We ran DFT (r2SCAN) on Ba2Ca5LaRu (space group Cmcm) and found that its net moment is 0.00 μB/atom.

When La3Nb2N6 (space group I4/mmm) is calculated with DFT (PBE), the shear modulus is 78 GPa and the Young's modulus is 200 GPa.

When K2NiMnCl6 (space group P4/mbm) is calculated with r2SCAN+U+rVV10, the largest atomic moment is 4.43 μB, the magnetisation is 0.00 T and the lead of parallel spins over the best other order is -87.1 meV per magnetic atom.

We ran DFT (PBE) on TmCoIrB2 (space group Fdd2) and found that its volume is 13.1 Å³/atom.

We ran DFT (PBE) on La3Al2Si2O5 (space group Cmmm) and found that its volume is 14.3 Å³/atom.

When LiPrNiSn (space group F-43m) is calculated with hybrid DFT (HSE06) (remark: 4f levels left out), the theoretical band gap is 0.60 eV.

We ran r2SCAN+U on MnPd2F7 (space group P21) and found that its theoretical band gap is 1.48 eV.

When Se15Br2Cl2 (space group C2) is calculated with r2SCAN+rVV10, the net moment is 0.00 μB/atom.

We ran DFT (r2SCAN) on CoPt (space group P6_3/mmc) and found that its theoretical band gap is 0.00 eV. Measurements on CoPt (phase not stated) find a band gap of 0 eV (metallic, no gap).

When Rb3NiO2(O2)2 (space group P-1) is calculated with r2SCAN+U, the density is 3.45 g/cm³ and the energy above competing phases is 30 meV/atom.

We ran DFT (r2SCAN) on quadruple perovskite SrCu3Fe4O12 (space group Im-3) and found that its largest atomic moment is 3.16 μB, its magnetisation is 0.79 T and its size of the spin polarisation at Fermi level is 77 %.

We ran r2SCAN+D4 on CNSCl (space group P21) and found that its net moment is 0.00 μB/atom.